First-principles data

Task: estimate the DFT-LDA result for Hg₂MgS₆Zn₃ (Cm) (remark: doubtful: it includes the strain energy of another functional's geometry).
Answer: energy of formation -0.75 eV/atom

Q: What does PBEsol+SOC give for CuNiRu (P4mm) (fixed CoNiCu cell)?
A: The density of states within about 0.2 eV of the Fermi level is 1.086 states/eV per atom.